Computed values

DFT (PBEsol) gives the (010) orthorhombic MnFe₃Co₂ surface (Cmmm) (11.9 Å film) a magnetic moment of 2.12 μB per atom.

DFT (PBEsol) predicts that the (101) surface of Co3Si (I4/mcm) (4.0 Å film) has a magnetic moment of 0.98 μB per atom.

DFT (PBEsol) predicts that the (10-10) surface of TaCrN (P31m) (4.4 Å film) has a magnetic moment of 0.35 μB per atom.

DFT (PBEsol) gives the (100) tetragonal SrCoNiP₂ surface (I4̄m2) (7.6 Å film) a magnetic moment of 0.00 μB per atom.

v2-sregTM predicts that a freestanding sheet of trigonal Fe₂Ga₂S₅ (P3̄m1) (2 layers) (remark: not the ground state) has a magnetic moment of 0.87 μB per atom.

HSE06 hybrid DFT predicts that the (101̄1) rhombohedral Rh₂Ni₃ surface (R3̄m) (8.9 Å film) (remark: doubtful: the run may have ended in a false, metastable or unconverged electronic or spin state) has a magnetic moment of 0.85 μB per atom.

DFT (PBEsol) gives the (11-20) surface of Co3PtPd (R3m) (5.3 Å film) a magnetic moment of 1.24 μB per atom.

r2SCAN+rVV10 gives the (11-20) surface of Rh4Co (R-3m) (5.3 Å film) a magnetic moment of 1.33 μB per atom.

HSE06 hybrid DFT gives IrCo8 (I4/mmm) a magnetic moment of 1.82 μB per atom.

MS-B86bl predicts that the (100) surface of Fe2RhAu (I4/mmm) (3.8 Å film) has a magnetic moment of 1.81 μB per atom.

r2SCAN meta-GGA gives the (101̄0) hexagonal ScMnGe surface (P6̄2m) (11.3 Å film) a magnetic moment of 1.26 μB per atom.

vdW-DF-C09 predicts that the (100) surface of Rh4Ni3Ge (I4/mmm) (5.7 Å film) has a magnetic moment of 0.23 μB per atom.

r2SCAN meta-GGA predicts that the (010) monoclinic MnZnF₄ surface (P2₁/c) (7.2 Å film) (remark: not the ground state) has a magnetic moment of 0.83 μB per atom.

HSE06 hybrid DFT gives a thin (110)-oriented layer of Ti₂ZnGe₃ (about 8 Å thick (on the ordered crystal's own axes), with Mn for the outermost Ti) a magnetic moment of 0.38 μB per atom.

r2SCAN meta-GGA predicts that tetragonal CrFePd₆ (P4/mmm) has a magnetic moment of 1.02 μB per atom.

DFT-LDA gives the (10-10) surface of LiTl2TiCl6 (R-3) (8.0 Å film) a magnetic moment of 0.10 μB per atom.

r2SCAN meta-GGA predicts that Pd4Fe3Pt5Co4Ni4 (I4mm) has a magnetic moment of 1.12 μB per atom.

DFT-LDA predicts that the (001) monoclinic TiMnO₄ surface (P2/c) (4.9 Å film) (remark: not the ground state) has a magnetic moment of 0.50 μB per atom.

DFT-LDA gives the (010) surface of Mn2Co3Al (Cmmm) (11.9 Å film) a magnetic moment of 1.40 μB per atom.

PBEsol+SOC predicts that a (110) film of MgLaYAl (about 8 Å thick, with Ce for the outermost La) has a magnetic moment of 0.23 μB per atom.

HSE06 hybrid DFT predicts that tetragonal ZrMnPt₂ (I4̄m2) has a magnetic moment of 0.98 μB per atom.

r2SCAN meta-GGA gives the (100) monoclinic CoAgCu surface (C2/m) (11.9 Å film) a magnetic moment of 0.65 μB per atom.

vdW-DF-cx predicts that orthorhombic Mn₂Co₃PtNi₂ (Cmmm) has a magnetic moment of 1.45 μB per atom.

DFT-LDA gives wolframite-type NiMoO₄ (remark: not the ground state) a magnetic moment of 0.33 μB per atom.